Calculations on NbVB (I4/mmm) with r2SCAN meta-GGA yield a free-carrier plasma energy without interband screening of 4.79 eV, a lowest of the three principal unscreened plasma energies of 3.66 eV, a lowest-energy plasmon of 8.63 eV, a solar absorptance of an opaque sample of 40 %, a visible transmittance T_vis at a film thickness of 10 nm of 18 % and a width of the hyperbolic frequency range of 0.00 eV.
With r2SCAN meta-GGA, we obtain for La7Ir5 intermetallic (C2/m) a CIELAB lightness L* of 76, an a* coordinate in CIELAB color space of -1, a CIELAB b* (+ yellow, − blue) of 1 and a CIE 1976 a,b chroma of 2.
With r2SCAN meta-GGA, we obtain for Tl6PoO12 (R-3) a mean net atomic charge of Tl from Bader analysis of 1.66 e, a mean net atomic charge of Po from Bader analysis of 2.98 e and a mean net atomic charge of O from Bader analysis of -1.08 e.
With r2SCAN meta-GGA, we obtain for CaYAl intermetallic (P63/mmc) (remark: metallic, and in good metals electrons carry most of the heat) a bulk-to-shear modulus ratio of 1.30, a vl of 5.38 km/s, a speed of sound (transverse waves) of 3.32 km/s, an average speed of sound of 3.66 km/s, a θD of 361 K and a lower limit of lattice thermal conductivity of 0.73 W/(m·K).